Calculated properties

mBEEF gives rhombohedral Ba2SrIn3Sn3H3 (R3, No. 146) a hole mass (harmonic mean over directions) of 0.053 m_e and an energy of mixing from BaInSnH and SrInSnH in the P3m1 structure of -0.077 meV/atom. rev-vdW-DF2 predicts that 3R-TaSe2 (R3m, No. 160) has a density of states within about 0.2 eV of the Fermi level of 0.818 states/eV per atom and a mean Fermi velocity of 2.618 10⁵ m/s. AM05 predicts that orthorhombic Ti2TaSn (Cmcm, No. 63) has a density of states within about 0.2 eV of the Fermi level of 0.869 states/eV per atom. OFR2 predicts that CsRbSiH6 (F-43m) has a hole mass (harmonic mean over directions) of 1.654 m_e and an energy of mixing from Cs2SiH6 and Rb2SiH6 in the Fm-3m structure of 4.980 meV/atom.